Simulation summary

[DFT (PBEsol)] tetragonal ordered Pt₂Si₀.₂₅Ge₀.₇₅ in I4/mmm, No. 139: volumetric mass density = 15.49 g/cm3, mean nearest-neighbour distance = 2.485 angstrom, unit cell dimension a = 5.590 angstrom, length of lattice vector c = 12.39 angstrom, average nearest-neighbor distance around Si (CN = 8) = 2.472 angstrom, average nearest-neighbor distance around Ge (CN = 8) = 2.525 angstrom
[PBE+D4] CaCl2-type calcium bromide: computed width of the largest electronic gap close to EF = 4.543 eV, computed energy gap between occupied and unoccupied states = 4.543 eV
[DFT (PBEsol)] tetragonal ordered Hf₀.₇₅Zr₀.₂₅O₂ in I4̄2m, No. 121, neutral Hf vacancy (site 2 of 2), 24-site supercell: mean outward displacement of first-shell atoms from the defect site = 0.275 angstrom, greatest distance moved by any host atom = 0.368 angstrom
[PET-MAD-S 1.6 (machine-learned potential)] In2GaAsSb2 in Imm2: shear modulus (VRH average) = 23.32 GPa, polycrystalline Young's modulus (Hill) = 61.46 GPa, Voigt-Reuss-Hill Poisson ratio ν_VRH = 0.318, longitudinal sound speed in the polycrystalline material = 3.560 km/s, isotropic aggregate VS = 1.839 km/s, Debye temperature from elastic constants = 210.2 K
[PBE+D3(BJ)] LiC12 in P6/mmm: unit cell dimension a = 4.286 angstrom, length of lattice vector c = 6.961 angstrom, volumetric mass density = 2.266 g/cm3, mean nearest-neighbour distance = 1.498 angstrom, mean interlayer spacing ⟨d⟩ = 6.961 angstrom [experimental value: a = 4.288, c = 7.066 Å]
[LAK] cubic iridium monosilicide in P2₁3, No. 198, neutral Ir vacancy, 32-site supercell: computed energy gap between occupied and unoccupied states = 0.000 eV
[DFT (PBE)] rhombohedral TaNbCN(112̄0) surface in R3m, No. 160, film thickness 9.4 Å: DOS near EF (about ±0.2 eV) = 0.448 states/eV per atom
[MACE-MPA-0 (machine-learned potential)] beta-lithium sulfate: heat of formation = -2.07 eV/atom [experimental value: formation enthalpy = -1434 kJ/mol (298 K)]